HSE06 gives the (010) surface plane of monoclinic Au6Zr2Sc [C2/m] (15.3 Å thick film) a theoretical bandgap energy of 0.00 eV. r2SCAN gives the (110) surface of Ga2SiS [I-42d] (7.8 Å film) a theoretical bandgap energy of 1.37 eV. HSEsol predicts that ScSeS [C2/m] has a theoretical bandgap energy of 0.85 eV. r²SCAN+SOC predicts that the (0001) surface plane of rhombohedral Bi2AuPd3Sb6 [R-3] (11.1 Å thick film) has a theoretical bandgap energy of 0.00 eV.